formula, symmetry, method, n_max − n_min, n
cubic KLi2YF6, "Fm-3m, no. 225", "HSE06, of the electrons alone, at long wavelengths", 0.000, 1.560
RbCl5, P63/mmc, "r²SCAN, of the electrons alone, at long wavelengths", 1.261, 1.995
hexagonal NaIrS2, "P63/mmc, no. 194", "r²SCAN, of the electrons alone, at long wavelengths", 0.919, 2.912
monoclinic KMoO3F, "P21/m, no. 11", "HSE06, of the electrons alone, at long wavelengths", 0.243, 1.674
orthorhombic GeNCl, "Pmmn, no. 59", "r²SCAN, of the electrons alone", 0.300, 2.178
Ruddlesden-Popper Sr2ZrO4, -, "r²SCAN, of the electrons alone, at long wavelengths", 0.026, 1.971
monoclinic KH2ClF6, "C2/m, no. 12", "HSE06, of the electrons alone, at long wavelengths", 0.188, 1.330
rhombohedral Bi2SnSe4, "R-3m, no. 166", "r²SCAN, of the electrons alone, at long wavelengths", 0.863, 4.353
SnP2O7, R-3, "r²SCAN, of the electrons alone, at long wavelengths", 0.003, 1.607
rhombohedral RbAsF6, "R-3, no. 148", "r²SCAN, of the electrons alone, at long wavelengths", 0.012, 1.421
orthorhombic Li2Si6O13, "Ccc2, no. 37", "r²SCAN, of the electrons alone, at long wavelengths", 0.011, 1.529
Rb2CdCl2F2, I4/mmm, "r²SCAN, of the electrons alone, at long wavelengths", 0.051, 1.594